Relaxed structures from a DFT study of CHCC adsorbed on Al/Cu-terminated θ-CuAl2(101)

They can include metastable forms and reference structures, such as a clean host or a free molecule. Learned potentials proposed many of the starting structures, and made any amorphous part.

A slab (Al48C3Cu24H), relaxed in rev-vdW-DF2 with the first 30 atoms held:
76
Lattice="12.0884 0 0 -3.0221 11.6434 0 0 0 22.5" pbc="T T F"
Al 3.979 2.763 6
Al 10.023 2.763 6
Al 0.957 6.644 6
Al 7.001 6.644 6
Al -2.065 10.525 6
Al 3.979 10.525 6
Cu 0 1.254 6.348
Cu 6.044 1.254 6.348
Cu 3.022 5.135 6.348
Cu 9.066 5.135 6.348
Cu 0 9.016 6.348
Cu 6.044 9.016 6.348
Al 0.957 3.626 6.696
Al 7.001 3.626 6.696
Al 3.979 7.507 6.696
Al 10.023 7.507 6.696
Al 0.957 11.388 6.696
Al 7.001 11.388 6.696
Al 2.065 1.235 7.896
Al 8.11 1.235 7.896
Al -0.957 5.116 7.896
Al 5.088 5.116 7.896
Al 2.065 8.997 7.896
Al 8.11 8.997 7.896
Cu 3.022 3.607 8.244
Cu 9.066 3.607 8.244
Cu 0 7.488 8.244
Cu 6.044 7.488 8.244
Cu 3.022 11.369 8.244
Cu 9.066 11.369 8.244
Al 5.083 2.091 8.595
Al 11.093 2.077 8.582
Al 2.026 5.943 8.579
Al 8.071 5.958 8.598
Al 5.05 9.834 8.606
Al -0.952 9.852 8.608
Al 0.949 3.557 9.743
Al 3.98 7.432 9.704
Al 7.013 11.325 9.723
Al 7.004 3.577 9.774
Al 10.021 7.435 9.751
Al 0.978 11.357 9.753
Cu 9.022 2.012 10.148
Cu 3.004 2.052 10.127
Cu -0.06 5.898 10.126
Cu 9.089 9.806 10.129
Cu 6.019 5.952 10.178
Cu 3.009 9.795 10.217
Al 0.96 0.517 10.486
Al 4.028 4.359 10.506
Al 9.983 4.353 10.514
Al 0.881 8.271 10.504
Al 7.064 8.275 10.456
Al 6.99 0.425 10.576
Al 1.965 5.704 11.603
Al 5.02 1.99 11.678
Al 11.066 1.966 11.655
Al 8.053 5.883 11.687
Al 5.145 9.705 11.737
Al -0.989 9.831 11.712
Cu 2.84 7.962 11.899
Cu 9.095 0.395 12.034
Cu 2.991 0.479 12.02
Cu -0.055 4.267 12.026
Cu 9.111 8.201 12.029
Cu 6.071 4.294 12.062
Al 7.7 2.487 12.348
Al 1.653 2.55 12.345
Al -1.37 6.38 12.338
Al 7.843 10.381 12.304
Al 4.849 6.426 12.382
Al 1.782 10.555 12.364
C 4.563 8.268 13.121
C 3.633 8.992 13.716
C 2.679 9.875 14.004
H 2.452 10.216 15.018

A slab (Al48C3Cu24H), relaxed in rev-vdW-DF2 with the first 30 atoms held:
76
Lattice="12.0884 0 0 -3.0221 11.6434 0 0 0 22.5" pbc="T T F"
Al 3.979 2.763 6
Al 10.023 2.763 6
Al 0.957 6.644 6
Al 7.001 6.644 6
Al -2.065 10.525 6
Al 3.979 10.525 6
Cu 0 1.254 6.348
Cu 6.044 1.254 6.348
Cu 3.022 5.135 6.348
Cu 9.066 5.135 6.348
Cu 0 9.016 6.348
Cu 6.044 9.016 6.348
Al 0.957 3.626 6.696
Al 7.001 3.626 6.696
Al 3.979 7.507 6.696
Al 10.023 7.507 6.696
Al 0.957 11.388 6.696
Al 7.001 11.388 6.696
Al 2.065 1.235 7.896
Al 8.11 1.235 7.896
Al -0.957 5.116 7.896
Al 5.088 5.116 7.896
Al 2.065 8.997 7.896
Al 8.11 8.997 7.896
Cu 3.022 3.607 8.244
Cu 9.066 3.607 8.244
Cu 0 7.488 8.244
Cu 6.044 7.488 8.244
Cu 3.022 11.369 8.244
Cu 9.066 11.369 8.244
Al 5.068 2.093 8.584
Al 11.121 2.088 8.585
Al 2.058 5.953 8.602
Al 8.124 5.973 8.581
Al -0.993 9.845 8.603
Al 5.068 9.843 8.597
Al 0.968 3.562 9.742
Al 7.007 3.582 9.74
Al 3.967 7.449 9.764
Al 10.037 7.461 9.812
Al 0.985 11.335 9.758
Al 6.961 11.336 9.761
Cu 3.015 2.047 10.132
Cu 9.06 2.07 10.128
Cu -0.006 5.911 10.141
Cu 6.05 5.93 10.114
Cu 3.045 9.81 10.165
Cu 8.988 9.811 10.182
Al 0.966 0.543 10.481
Al 6.993 0.583 10.466
Al 3.986 4.418 10.512
Al 10.086 4.359 10.465
Al 0.953 8.244 10.47
Al 7.031 8.245 10.563
Al 8.133 5.818 11.598
Al -0.955 9.826 11.569
Al 11.076 2.04 11.713
Al 5.04 2.061 11.658
Al 2.062 5.843 11.678
Cu 3.076 0.457 12.028
Cu 9.034 0.534 12.021
Cu 0.056 4.28 12.03
Cu 6.05 4.402 12.039
Cu 2.905 8.148 12.022
Al 4.763 10.049 12.016
Cu 9.245 8.181 12.128
Al 1.763 2.584 12.341
Al 7.694 2.608 12.334
Al 4.978 6.751 12.297
Al 8.153 10.971 12.283
Al -1.31 6.319 12.372
Al 1.678 10.3 12.36
C 6.041 8.548 12.458
C 7.078 8.855 13.213
C 8.227 9.391 13.61
H 8.63 9.428 14.622

A slab (Al48C3Cu24H), relaxed in rev-vdW-DF2 with the first 30 atoms held:
76
Lattice="12.0884 0 0 -3.0221 11.6434 0 0 0 22.5" pbc="T T F"
Al 3.979 2.763 6
Al 10.023 2.763 6
Al 0.957 6.644 6
Al 7.001 6.644 6
Al -2.065 10.525 6
Al 3.979 10.525 6
Cu 0 1.254 6.348
Cu 6.044 1.254 6.348
Cu 3.022 5.135 6.348
Cu 9.066 5.135 6.348
Cu 0 9.016 6.348
Cu 6.044 9.016 6.348
Al 0.957 3.626 6.696
Al 7.001 3.626 6.696
Al 3.979 7.507 6.696
Al 10.023 7.507 6.696
Al 0.957 11.388 6.696
Al 7.001 11.388 6.696
Al 2.065 1.235 7.896
Al 8.11 1.235 7.896
Al -0.957 5.116 7.896
Al 5.088 5.116 7.896
Al 2.065 8.997 7.896
Al 8.11 8.997 7.896
Cu 3.022 3.607 8.244
Cu 9.066 3.607 8.244
Cu 0 7.488 8.244
Cu 6.044 7.488 8.244
Cu 3.022 11.369 8.244
Cu 9.066 11.369 8.244
Al 5.086 2.1 8.591
Al 11.082 2.076 8.597
Al 2.084 5.987 8.613
Al 8.091 5.972 8.578
Al -0.97 9.831 8.613
Al 5.093 9.844 8.585
Al 0.952 3.576 9.741
Al 0.964 11.352 9.725
Al 7.033 3.582 9.759
Al 10.038 7.424 9.76
Al 4.03 7.456 9.837
Al 7.008 11.344 9.789
Cu 2.975 2.049 10.123
Cu 3.002 9.78 10.1
Cu 9.04 9.787 10.139
Cu 9.02 2.054 10.23
Cu 0.02 5.945 10.153
Cu 6.041 5.894 10.158
Al 7.024 0.478 10.378
Al 0.944 0.487 10.505
Al 4.002 4.367 10.492
Al 10.043 4.381 10.507
Al 7.009 8.213 10.522
Al 1.008 8.268 10.541
Al 4.939 1.941 11.638
Al 11.105 2.022 11.634
Al 5.051 9.764 11.622
Al 8.072 5.849 11.655
Al 2.062 5.898 11.66
Al -1.009 9.761 11.706
Cu 2.97 0.438 12.025
Cu 6.108 4.226 12.038
Cu 0.047 4.326 12.028
Cu 9.114 8.16 12.029
Cu 9.171 0.397 12.104
Cu 3.136 8.217 12.193
Al 1.666 2.534 12.339
Al -1.364 6.367 12.346
Al 7.746 10.214 12.339
Al 1.685 10.461 12.269
Al 7.444 2.212 12.444
Al 4.699 6.27 12.397
C 3.451 10.01 13.161
C 4.053 11.093 13.551
C 7.754 0.619 13.711
H 8.168 0.845 14.702

A slab (Al48C3Cu24H), relaxed in rev-vdW-DF2 with the first 30 atoms held:
76
Lattice="12.0884 0 0 -3.0221 11.6434 0 0 0 22.5" pbc="T T F"
Al 3.979 2.763 6
Al 10.023 2.763 6
Al 0.957 6.644 6
Al 7.001 6.644 6
Al -2.065 10.525 6
Al 3.979 10.525 6
Cu 0 1.254 6.348
Cu 6.044 1.254 6.348
Cu 3.022 5.135 6.348
Cu 9.066 5.135 6.348
Cu 0 9.016 6.348
Cu 6.044 9.016 6.348
Al 0.957 3.626 6.696
Al 7.001 3.626 6.696
Al 3.979 7.507 6.696
Al 10.023 7.507 6.696
Al 0.957 11.388 6.696
Al 7.001 11.388 6.696
Al 2.065 1.235 7.896
Al 8.11 1.235 7.896
Al -0.957 5.116 7.896
Al 5.088 5.116 7.896
Al 2.065 8.997 7.896
Al 8.11 8.997 7.896
Cu 3.022 3.607 8.244
Cu 9.066 3.607 8.244
Cu 0 7.488 8.244
Cu 6.044 7.488 8.244
Cu 3.022 11.369 8.244
Cu 9.066 11.369 8.244
Al 2.051 5.985 8.529
Al 5.092 2.081 8.584
Al 11.114 2.079 8.585
Al 8.101 5.953 8.607
Al -0.964 9.848 8.586
Al 5.067 9.844 8.584
Al 10.025 7.459 9.734
Al 0.974 11.336 9.739
Al 0.943 3.552 9.754
Al 7.021 3.563 9.791
Al 4.002 7.452 9.808
Al 7.019 11.331 9.752
Cu 3.017 2.02 10.131
Cu 9.07 2.055 10.138
Cu -0.012 5.944 10.148
Cu 9.073 9.813 10.144
Cu 6.057 5.944 10.198
Cu 3.01 9.794 10.166
Al 4.124 4.261 10.447
Al 0.959 0.507 10.495
Al 7.028 0.506 10.497
Al 10.065 4.408 10.545
Al 0.939 8.288 10.466
Al 7.056 8.265 10.509
Al 2.084 5.668 11.334
Al 5.108 9.801 11.601
Al 5.065 1.958 11.682
Al 11.096 2.017 11.661
Al 8.149 5.909 11.698
Al -1.01 9.779 11.71
Cu 3.03 0.433 12.028
Cu 9.121 0.445 12.027
Cu 9.109 8.213 12.043
Cu 0.013 4.319 12.142
Cu 6.12 4.303 12.075
Cu 3.09 8.309 12.094
Al -1.07 6.742 12.318
Al 1.679 10.363 12.318
Al 1.671 2.5 12.351
Al 7.746 2.511 12.368
Al 4.537 6.181 12.441
Al 7.753 10.312 12.351
C 2.658 6.624 13.103
C 1.48 6.285 13.538
C 0.187 5.894 13.681
H -0.204 5.676 14.682

A slab (Al48C3Cu24H), relaxed in rev-vdW-DF2 with the first 30 atoms held:
76
Lattice="12.0884 0 0 -3.0221 11.6434 0 0 0 22.5" pbc="T T F"
Al 3.979 2.763 6
Al 10.023 2.763 6
Al 0.957 6.644 6
Al 7.001 6.644 6
Al -2.065 10.525 6
Al 3.979 10.525 6
Cu 0 1.254 6.348
Cu 6.044 1.254 6.348
Cu 3.022 5.135 6.348
Cu 9.066 5.135 6.348
Cu 0 9.016 6.348
Cu 6.044 9.016 6.348
Al 0.957 3.626 6.696
Al 7.001 3.626 6.696
Al 3.979 7.507 6.696
Al 10.023 7.507 6.696
Al 0.957 11.388 6.696
Al 7.001 11.388 6.696
Al 2.065 1.235 7.896
Al 8.11 1.235 7.896
Al -0.957 5.116 7.896
Al 5.088 5.116 7.896
Al 2.065 8.997 7.896
Al 8.11 8.997 7.896
Cu 3.022 3.607 8.244
Cu 9.066 3.607 8.244
Cu 0 7.488 8.244
Cu 6.044 7.488 8.244
Cu 3.022 11.369 8.244
Cu 9.066 11.369 8.244
Al 5.093 2.102 8.583
Al 11.102 2.072 8.588
Al 2.055 5.959 8.582
Al 8.097 5.961 8.614
Al -0.971 9.841 8.595
Al 5.043 9.842 8.596
Al 0.963 3.559 9.747
Al 0.965 11.353 9.704
Al 7.017 3.579 9.768
Al 10.024 7.442 9.764
Al 3.968 7.452 9.814
Al 7.008 11.314 9.765
Cu 3.018 2.036 10.132
Cu 9.042 2.036 10.147
Cu -0.014 5.932 10.156
Cu 6.039 5.948 10.179
Cu 3.011 9.805 10.208
Cu 9.056 9.794 10.168
Al 1.002 8.28 10.369
Al 0.936 0.53 10.49
Al 6.989 0.5 10.513
Al 4.042 4.342 10.495
Al 10.045 4.347 10.488
Al 7.048 8.241 10.566
Al 2.026 5.78 11.602
Al 5.028 1.965 11.704
Al 11.072 1.988 11.658
Al 8.097 5.879 11.672
Al 5.039 9.731 11.661
Al -1.019 9.856 11.655
Cu 9.068 0.424 12.032
Cu 3.019 0.451 12.006
Cu 0.022 4.271 12.026
Cu 6.076 4.298 12.05
Cu 2.888 8.116 12.165
Cu 9.158 8.229 12.161
Al 1.67 2.518 12.349
Al 7.696 2.5 12.349
Al -1.317 6.297 12.345
Al 1.703 10.421 12.325
Al 4.66 6.373 12.362
Al 7.676 10.292 12.364
C -1.025 8.213 13.021
C 0.172 8.467 13.454
C 1.477 8.804 13.609
H 1.894 8.878 14.62
